{"compound": "LaIn₂N₃", "space_group": "P-3m1, No. 164", "system": "P3m1 ordering, 33% unlike pairs", "method": "HSE06@PBE", "computed band gap [eV]": 1.17}
{"compound": "LiGaF₄", "space_group": "P-43m, No. 215", "method": "HSE06@PBE", "computed band gap [eV]": 7.96}
{"compound": "In₄Al₂P₃As₃", "space_group": "P3m1, No. 156", "method": "PBEsol0", "computed band gap [eV]": 1.76}
{"compound": "HfMn₂", "space_group": "P6₃/mmc, No. 194", "method": "PBEsol+SOC", "computed band gap [eV]": 0.00}
{"compound": "ZrSiC₂", "space_group": "P3m1, No. 156", "system": "P3m1 ordering, 38% unlike pairs", "method": "HSE06@PBE", "computed band gap [eV]": 1.09}
{"compound": "MgO", "space_group": "Fm-3m", "method": "PBEsol", "computed band gap [eV]": 4.61, "experimental value": "band gap = 7.8 eV (rock-salt, approximate)"}
{"compound": "Mg₇ZnO₈", "space_group": "P2/m, No. 10", "system": "pressurized to 3 GPa", "method": "PBE0@PBE", "computed band gap [eV]": 6.35}
{"compound": "Cu2ReBr6", "system": "sheet", "method": "HSE06", "computed band gap [eV]": 1.93}
{"compound": "InGa₅Te₅Se", "system": "sheet, isotropic in-plane strain of +0.75%", "method": "HSE06@PBE", "computed band gap [eV]": 1.82}
{"compound": "thallium(I) carbonate", "space_group": "P6₃/mcm, No. 193", "method": "r²SCAN", "computed band gap [eV]": 0.89}
{"compound": "PtPdSi2", "space_group": "Pmc21", "system": "+2% uniaxial strain along [001], other dimensions held", "method": "revTPSS", "computed band gap [eV]": 0.00}
{"compound": "ZrHfGe₂Si₂", "space_group": "C2, No. 5", "system": "[001] axis strained uniaxially by -1.5%", "method": "WC", "computed band gap [eV]": 0.00}
{"compound": "PbSnSe₂", "space_group": "R-3m, No. 166", "method": "AM05", "computed band gap [eV]": 0.00}
{"compound": "Au2Si", "space_group": "P63/mmc", "method": "optB88-vdW", "computed band gap [eV]": 0.00}
{"compound": "cubic SZO", "method": "HSE06", "computed band gap [eV]": 4.88}
{"compound": "LaBiLu₂O₆", "space_group": "Pm, No. 6", "system": "lattice fixed to that of LaYLu₂O₆", "method": "PW91", "computed band gap [eV]": 3.04}